| Formula | Symmetry | Functional | Bulk modulus K [GPa] |
|---|---|---|---|
| B2 HfCo | Pm-3m | DFT-r2SCAN | 152 |
| β-gadolinium molybdate | P-42₁m | DFT-r2SCAN | 62 |
| ZnMg₂Se₂S | Cmc2₁ | DFT-r2SCAN | 58 |
| BaCuScS3 | Cmcm | DFT-r2SCAN | 65 |